| compound | space group | functional | result |
|---|---|---|---|
| Mg6MnPt5 | #71 | r²SCAN | average Bader volume of Mg 5.3 Å³; average Bader volume of Mn 16.8 Å³; average Bader volume of Pt 28.2 Å³ |
| Zr4GaAsN2 | #187 | r²SCAN | average Bader volume of Zr 13.7 Å³; average Bader volume of Ga 24.8 Å³; average Bader volume of As 22.6 Å³; average Bader volume of N 13.0 Å³ |
| K4AuOBr | Cmcm | r2SCAN+rVV10 | average Bader volume of K 22.1 Å³; average Bader volume of Au 53.4 Å³; average Bader volume of O 19.6 Å³; average Bader volume of Br 49.8 Å³ |
| Pd2Au6Sn | #136 | r²SCAN | average Bader volume of Pd 16.1 Å³; average Bader volume of Au 18.1 Å³; average Bader volume of Sn 15.5 Å³ |
| Ni2PdCu9 | #123 | r²SCAN | average Bader volume of Ni 11.5 Å³; average Bader volume of Pd 15.4 Å³; average Bader volume of Cu 11.1 Å³ |
| AcTiO3Cl | #12 | r²SCAN | average Bader volume of Ac 22.6 Å³; average Bader volume of Ti 7.2 Å³; average Bader volume of O 14.9 Å³; average Bader volume of Cl 31.1 Å³ |
| Cs2KGdI6 | #225 | r2SCAN+rVV10 | average Bader volume of Cs 47.9 Å³; average Bader volume of K 19.8 Å³; average Bader volume of Gd 17.8 Å³; average Bader volume of I 58.7 Å³ |
| YFe2Ga | #51 | r²SCAN | average Bader volume of Y 16.3 Å³; average Bader volume of Fe 14.4 Å³; average Bader volume of Ga 23.4 Å³ |
| Cs4H4Te2O10·10H2O | P-1 | r²SCAN | average Bader volume of Cs 35.2 Å³; average Bader volume of H 1.9 Å³; average Bader volume of Te 8.8 Å³; average Bader volume of O 17.7 Å³ |
| ZrMnCuSi2 | I-4m2 | r²SCAN | average Bader volume of Zr 14.4 Å³; average Bader volume of Mn 12.2 Å³; average Bader volume of Cu 12.9 Å³; average Bader volume of Si 16.8 Å³ |
| Sc4IrSb | P21/m | r²SCAN | average Bader volume of Sc 13.8 Å³; average Bader volume of Ir 34.2 Å³; average Bader volume of Sb 38.9 Å³ |
| YAsO3 | #160 | r²SCAN | average Bader volume of Y 13.6 Å³; average Bader volume of As 19.6 Å³; average Bader volume of O 17.4 Å³ |
| CaAgAu4 | #216 | r²SCAN | average Bader volume of Ca 13.4 Å³; average Bader volume of Ag 21.1 Å³; average Bader volume of Au 21.1 Å³ |
| AgPdF5 | #71 | r²SCAN | average Bader volume of Ag 16.9 Å³; average Bader volume of Pd 11.3 Å³; average Bader volume of F 15.0 Å³ |
| YMg6Zn6 | #71 | r²SCAN | average Bader volume of Y 19.6 Å³; average Bader volume of Mg 7.8 Å³; average Bader volume of Zn 27.3 Å³ |
| C8H9BrO2 | Pnma | r2SCAN+rVV10 | average Bader volume of C 9.6 Å³; average Bader volume of H 6.2 Å³; average Bader volume of O 14.6 Å³; average Bader volume of Br 33.6 Å³ |
| K3Tb2ErS6 | #12 | r2SCAN+rVV10 | average Bader volume of K 20.6 Å³; average Bader volume of Tb 16.2 Å³; average Bader volume of Er 14.9 Å³; average Bader volume of S 32.6 Å³ |
| Nb2Te6I | #14 | r2SCAN+rVV10 | average Bader volume of Nb 14.9 Å³; average Bader volume of Te 35.1 Å³; average Bader volume of I 40.6 Å³ |
| Tl4HfS4 | #2 | r2SCAN+rVV10 | average Bader volume of Tl 29.6 Å³; average Bader volume of Hf 12.5 Å³; average Bader volume of S 26.1 Å³ |
| Ca2Ir2ZnGe3 | #8 | r²SCAN | average Bader volume of Ca 13.4 Å³; average Bader volume of Ir 24.1 Å³; average Bader volume of Zn 17.1 Å³; average Bader volume of Ge 19.7 Å³ |
| Li2LaTcN4 | Pmn21 | r²SCAN | average Bader volume of Li 3.1 Å³; average Bader volume of La 19.9 Å³; average Bader volume of Tc 11.7 Å³; average Bader volume of N 16.4 Å³ |
| Ba5In4Ga | #123 | r²SCAN | average Bader volume of Ba 31.3 Å³; average Bader volume of In 46.6 Å³; average Bader volume of Ga 41.3 Å³ |
| Hf5FeSn3 | #193 | r²SCAN | average Bader volume of Hf 16.6 Å³; average Bader volume of Fe 18.0 Å³; average Bader volume of Sn 27.7 Å³ |
| K3Nd(PO4)2 | #11 | r²SCAN | average Bader volume of K 18.1 Å³; average Bader volume of Nd 16.2 Å³; average Bader volume of P 2.8 Å³; average Bader volume of O 15.6 Å³ |